formula  space group  case  functional  remark  result
cubic SnZnNi  F-43m, No. 216  neutral V_{Zn} center, Zn-rich  r²SCAN  ends as Ni on Zn's site beside a vacancy of Ni  unrelaxed formation energy E_f 1.56 eV; variation of the total magnetic moment 0.0 Bohr magnetons
monoclinic Ir7Ga5Ba20O44  Pm, No. 6  Ga and Ir on each other's sites, charge: 0  r²SCAN  -  energy cost of swapping two nearby atoms -0.09 eV
monoclinic titanium triselenide (TiSe3)  P2_1/m, No. 11  neutral V_{Se} center, site 2e at 0.61 0.25 0.83, Se-rich  r2SCAN+rVV10  -  variation of the total magnetic moment 0.0 Bohr magnetons
cubic ordered Mg0.25Zn0.75Se  P-43m, No. 215  Zn_{Se} center  r2SCAN with HSE06 band edges  -  ε(2+/+) − E_v 1.45 eV; E_c − ε(2+/+) 1.18 eV; ε(+/0) − E_v 1.67 eV; E_c − ε(+/0) 0.96 eV; ε(0/−) − E_v 2.29 eV; E_c − ε(0/−) 0.35 eV
orthorhombic IrRu7O16(001)  Immm, No. 71  Ru2O4-terminated, with RuIrO4 beneath  r²SCAN  -  work function Φ 4.6 eV
monoclinic ordered In1.75Ga0.25O3  C2/c, No. 15  neutral V_{O} center, site 8f at 0.13 0.37 0.04, O-rich  r²SCAN  -  unrelaxed formation energy E_f 4.35 eV; variation of the total magnetic moment 0.0 Bohr magnetons
monoclinic Al2Eu3As4(110)  C2/c, No. 15  AlAs-terminated, with Eu beneath  r2SCAN+rVV10  -  mean of the two principal surface stresses (tension positive) 0.8 N/m
Sr3Pt4Si2  C2/m  (010) surface, ending in Sr3Pt4Si2 over Sr3Pt4Si2  r²SCAN  -  perpendicular relaxation of the outermost strontium atoms away from the slab's central plane 0.04 angstrom; perpendicular relaxation of the outermost platinum atoms away from the slab's central plane -0.17 angstrom; perpendicular relaxation of the outermost silicon atoms away from the slab's central plane -0.04 angstrom
rhombohedral TmCsS2  R-3m, No. 166  S_{i} center  r2SCAN+rVV10 with HSE06 band edges  further charges may be stable; 4f levels left out  ε(2+/0) − E_v 0.44 eV; E_c − ε(2+/0) 2.57 eV; ε(0/2−) − E_v 2.90 eV; E_c − ε(0/2−) 0.10 eV
monoclinic SrTeSe2  Pm, No. 6  As_{Se} center, site 2c at -0.01 0.25 0.65  r2SCAN+rVV10 with HSE06 band edges  -  no. of unpaired e⁻ (charge 0) 1; no. of unpaired e⁻ (charge -1) 0.00
Ni3Fe4(PO4)6  P-1  (010) surface, ending in half a plane of O over half a plane of O and FeO  r2SCAN+U  -  E_surf 0.7 J/m²
tetragonal MgY2Ge2  P4/mbm, No. 127  -  r²SCAN  -  enthalpy of formation -0.9 eV atom⁻¹